Simulation summary

## GeSe in P6_3/mmc, at 1 GPa
DFT-PBEsol results
density of states within about 0.2 eV of the Fermi energy: 0.173 states/eV per atom
mean Fermi velocity ⟨vF⟩: 7.085 10⁵ m/s

## Ca5In4Sn in P4/mmm
r²SCAN+SOC results
calculated band gap Eg: 0.00 eV

## MnFe8Pt2Pd in Amm2
MACE-MPA-0 (machine-learned potential) results
remark: not the ground state
average volume per atom: 13.1 Å3/atom

## Ga6P4SbAs in C222
hybrid DFT (HSE06) results
calculated min. direct gap: 1.523 eV
directional harmonic mean hole mass ⟨1/mh*⟩⁻¹: 0.191 mₑ